Task: estimate the PET-OMat-S (machine-learned potential) result for In3GaAs2Sb2 (space group R3m) (-0.5% uniaxial strain along [11-20]).
Answer: E(ε) − E(0) 0.165 meV per atom and stress along the uniaxial loading direction (positive for tension) -0.315 GPa

Q: What does DFT (PBE) give for YLuAl2O6 (space group I-42m) (remark: doubtful: it includes the strain energy of another functional's geometry)?
A: The enthalpy of formation is -3.22 eV atom⁻¹.

Q: What does WC give for CoNi3Si8 (space group Cmmm) (-0.5% biaxial strain in the (001) plane)?
A: The volume per atom is 12.9 A^3/atom.

Q: What does r2SCAN meta-GGA give for HfZr2TiO8 (space group I-42m) (uniaxial [110] strain of +0.5%)?
A: The hole conductivity effective mass (directional harmonic mean) is 1.683 m_0, the E(ε) − E(0) is -0.034 meV per atom and the stress along the uniaxial loading direction (positive for tension) is -0.214 GPa.

Q: What does DFT (PBEsol) give for LuIn2Ga (space group P4/mmm)?
A: The lattice parameter a is 4.369 angstrom, the unit-cell edge length c is 4.487 angstrom, the ρ is 9.195 g/cm^3 and the nearest-neighbor distance averaged over all atoms is 3.090 angstrom.

Task: estimate the DFT (PBE) result for Zr3TaS8 (space group P2/m) (same cell size and shape as Zr3TaSe8) (remark: doubtful: the average over energy may be far from the value at the Fermi level itself, and can even change the other way).
Answer: density of electronic states g(E) within roughly 0.4 eV on either side of the Fermi level 0.320 states/eV per atom

Task: estimate the r2SCAN meta-GGA result for LiMnRhO4 (space group Imma) (uniaxial [100] strain of +1%).
Answer: maximum local spin moment 2.909 Bohr magnetons

Q: What does WC give for α-Ti3C2Si?
A: The density of electronic states g(E) within roughly 0.4 eV on either side of the Fermi level is 0.313 states/eV per atom.

Q: What does DFT (PBEsol) give for Li2AuSn (space group F-43m) (-1.2% biaxial strain in the (111) plane)?
A: The density of electronic states g(E) within roughly 0.2 eV on either side of the Fermi level is 0.246 states/eV per atom, the average Fermi velocity is 10.63 10⁵ m/s, the E(ε) − E(0) is 2.570 meV per atom and the mean in-plane normal stress in the tension-positive convention is -1.854 GPa.

Q: What does DFT (PBE) give for IrAg (space group R-3m)?
A: The ρ is 15.73 g/cm^3, the nearest-neighbor distance averaged over all atoms is 2.764 angstrom, the lattice parameter a is 2.764 angstrom, the unit-cell edge length c is 14.37 angstrom and the average of the 12 shortest interatomic distances from the Ir site is 2.821 angstrom.

Q: What does rev-vdW-DF2 give for InYAl2N4 (space group P-42m)?
A: The volume per atom is 13.6 A^3/atom.

Q: What does DFT (PBE) give for ZrNbSi2 (space group Pmmm) (remark: doubtful: it includes the strain energy of another functional's geometry)?
A: The enthalpy of formation is -0.43 eV atom⁻¹.

Q: What does DFT (PBEsol) give for In2GaAlS6 (space group P-6m2)?
A: The volume per atom is 20.6 A^3/atom.

Task: estimate the PET-OMAD-S (machine-learned potential) result for InGa5N6 (space group Cm) (+3% uniaxial strain along [001]).
Answer: volume per atom 12.2 A^3/atom

Q: What does GW (G₀W₀@PBE) give for AgF2H (space group R-3m)?
A: The calculated band gap is 4.80 eV.

Task: estimate the PBE+U result for GdPdPb (space group P63/mmc).
Answer: maximum local spin moment 6.950 Bohr magnetons